[rev-vdW-DF2] atomic O on the Si/Ti-terminated Ti5Si3(0001) surface, the most weakly bound atom of an adsorbed layer of 4.2 O atoms/nm² (2 per cell), with the others left on the surface, most stable site: height of O above the clean surface's top atoms = 0.65 Å, distance from O to the nearest Si = 1.72 Å, distance from O to the nearest Ti = 1.92 Å, distance from O to the nearest other O of the layer = 3.36 Å, Bader charge of O = -1.39 e